| Formula | Space group | Case | Theory | Remark | Lowest optical phonon at the zone centre (negative if imaginary) [cm⁻¹] |
|---|---|---|---|---|---|
| Zn3MgS3Te | P3m1 | -1.5% [11-20] uniaxial strain | DFT-PBEsol | - | 41.01 |
| ZnNaAs | P4/nmm | - | DFT-PBEsol | - | 58.27 |
| SiGe | R-3m | - | DFT-PBE | - | 84.89 |
| SnHf6Ge7 | C2/m | - | PET-OMat-S (machine-learned potential) | doubtful: it relaxed to a cell whose proportions differ from the given one's by over 8% | 18.38 |
| Pd2Si | P63/mmc | - | DFT-PBE | - | -142.1 |
| BaS2 | C2/c | strained +4.5% in shear between [100] and [010] | DFT-PBE | - | 64.66 |
| Co3Pd3FeMn | P2/m | - | MACE-MPA-0 (machine-learned potential) | - | 73.47 |
| Cu7GeSi | P3m1 | - | PET-OMat-S (machine-learned potential) | - | 44.44 |
| TaC | F-43m | +4.5% shear strain between [001] and [110] | PET-MAD-S 1.6 (machine-learned potential) | - | 632.6 |
| WHfGeSiO8 | P-1 | - | PET-MAD-S 1.6 (machine-learned potential) | - | 119.8 |
| HgCdTe2 | P3m1 | +1% biaxial strain parallel to (0001) | DFT (LDA) | - | 22.90 |
| Sn2CaBaO6 | Pm | - | SevenNet-l3i5 (machine-learned potential) | - | -83.39 |
| Ta3VB4 | Pm | - | PET-OMat-S (machine-learned potential) | - | 155.4 |
| AlMg | R-3m | -3% uniaxial deformation along [1-100], cell otherwise fixed | PET-OMat-S (machine-learned potential) | - | 140.9 |
| hcp Ru | P6_3/mmc | (11-20) biaxial strain, ε_∥ = -3.6%, ε_⊥ = 0 | EAM (force field) | - | 70.79 |
| Sr2AsF | P4/mmm | -1% biaxial strain in the (001) plane | SevenNet-l3i5 (machine-learned potential) | - | 35.45 |
| VTaAl2O8 | P2 | - | PET-OMAD-S (machine-learned potential) | - | 134.4 |
| TaS2 | - | sheet, +1% biaxial strain in its plane | PET-OMat-S (machine-learned potential) | - | 219.4 |
| Au2PdIn | P4/mmm | - | DFT-PBEsol | - | 76.82 |
| Sc3HfN4 | Pm-3m | - | DFT-PBEsol | - | 200.3 |
| NbHfPb2O6 | P4/mmm | - | MACE-MPA-0 (machine-learned potential) | - | -84.53 |
| InGaSe3 | R32 | - | DFT-PBEsol | - | 45.62 |
| NbVGa6 | C2/m | - | PET-MAD-S 1.6 (machine-learned potential) | - | 92.74 |
| ReTaAs3 | Cm | - | SevenNet-l3i5 (machine-learned potential) | - | 66.32 |